Task: estimate the HISS result for orthorhombic Pd₃Ta (100) (Pmmn) (4.5-Å-thick slab).
Answer: work function 5.13 eV

Task: estimate the r2SCAN+SOC result for monoclinic MoTa₃W₂ (P2/m) (remark: doubtful: it includes the strain energy of another functional's geometry).
Answer: E_form -0.06 eV per atom

Task: estimate the GGA-PBEsol result for a (0001)-oriented film of Cu₂IrMg₄ (≈14-Å-thick layer with the outermost Mg substituted by Cd, indices in the ordered crystal's lattice basis).
Answer: work function 4.07 eV

Task: estimate the HSE result for orthorhombic MoSiTi (Pnma).
Answer: calculated band-gap energy 0.00 eV

Task: estimate the BEEF-vdW result for a neutral Ti-on-Al antisite in orthorhombic AlCoTi (Cmcm) (36-atom supercell).
Answer: density of states within about 0.4 eV of the Fermi energy 0.869 states/eV per atom

Q: What does r²SCAN give for orthorhombic Pd₅V (010) (Cmmm) (5.7-Å-thick slab)?
A: The density of states within about 0.2 eV of the Fermi energy is 0.950 states/eV per atom, the DOS spin polarization near EF is 30.02 % and the maximum local spin moment is 1.545 Bohr magnetons.

Task: estimate the PBEsol+DMFT result for Mn substituting for W in hexagonal tungsten trioxide (P6/mmm) (16.7% Mn-doped).
Answer: max. long-lived d moment (PM state) 2.420 Bohr magnetons and maximum instantaneous local moment of a d shell 2.785 Bohr magnetons

Task: estimate the r²SCAN result for the (010) surface of La6PS5 (C2/m) (18.6 Å film).
Answer: work function 2.01 eV

Q: What does PET-MAD-S 1.6 (machine-learned potential) give for monoclinic BGaIn₃NP₄ (Cm)?
A: The V/N is 19.1 Å³/atom.

Task: estimate the r2SCAN+rVV10 result for a neutral missing Ba atom in orthorhombic BBaPd₄ (Pnma) (24-atom cell, μi = μi(pure element)).
Answer: formation energy E_f 3.88 eV

Task: estimate the PBEsol+D3(BJ) result for Mg substituting for Na in rhombohedral sodium hexafluorobismuthate (R3̄) (1 out of 4) (remark: doubtful).
Answer: total spin moment ms of the cell 0.399 Bohr magnetons and maximum local spin moment 0.030 Bohr magnetons

Task: estimate the r²SCAN result for a neutral missing Al atom (14-fold site) in tetragonal Al₂Co₂Cu₂HfTi (P4̄m2) (32-atom supercell).
Answer: density of states within about 0.4 eV of the Fermi energy 0.659 states/eV per atom

Task: estimate the HISS result for a (110)-oriented film of As₂Cs₂Ga₂O (≈8-Å-thick layer with the outermost Cs substituted by Rb, indices in the ordered crystal's lattice basis).
Answer: calculated Eg^dir 2.277 eV

Q: What does vdW-DF-cx give for a (010)-oriented film of BiS₂Sc (approximately 7 Å in thickness, {11-20}-oriented in the parent hexagonal frame, yttrium in place of the outermost scandium) (remark: doubtful)?
A: The work function is 3.29 eV.

Task: estimate the DD-RSH-CAM result for S substituting for O (3-fold site) in cubic tetracalcium trialuminate (I4̄3m) (7.69% S-doped).
Answer: calculated widest gap in the density of states around EF 6.568 eV and calculated E_gap (HOMO-LUMO) 6.568 eV

Task: estimate the r2SCAN+rVV10 result for the neutral Co self-interstitial in trigonal BiCo₂O₆ (P3̄1m) (27-atom cell, μi = μi(pure element)).
Answer: formation energy E_f -2.10 eV

Q: What does TASK give for the (11-20) surface of AlNbCN (P3m1) (9.7 Å film)?
A: The work function is 3.08 eV.

Q: What does SevenNet-l3i5 (machine-learned potential) give for orthorhombic CoFe₆NiPd₈ (Cmmm)?
A: The bulk elastic modulus is 171 GPa.

Task: estimate the vdW-DF3-opt2 result for cubic palladium silicide (111) (Fm3̄m) (13.1-Å-thick slab) (remark: doubtful: it includes the strain energy of another functional's geometry).
Answer: surface formation energy 1.19 J m-2

Task: estimate the HSE result for tetragonal RuSc₂Sn (110) (P4/mmm) (4.5-Å-thick slab).
Answer: calculated band-gap energy 0.00 eV

Task: estimate the HSE result for a (001)-oriented film of NbRh (~11 Å thick, outermost Nb replaced by V) (remark: doubtful).
Answer: work function 4.14 eV

Q: What does HSE give for monoclinic SSeZn₂ (Pm)?
A: The calculated widest gap in the density of states around EF is 2.608 eV and the calculated E_gap (HOMO-LUMO) is 2.608 eV.

Q: What does MACE-MPA-0 (machine-learned potential) give for Nb substituting for Cu in L12 Cu₃Pd (1 out of 24)?
A: The energy of substitution is 0.24 eV.

Task: estimate the HSE result for alpha-lithium azide (010) (6.6-Å-thick slab).
Answer: mean nearest-neighbour (NN) spacing 1.401 Å, distance between the top and bottom atomic planes of the slab 5.134 Å and minimum distance between any two atoms 1.163 Å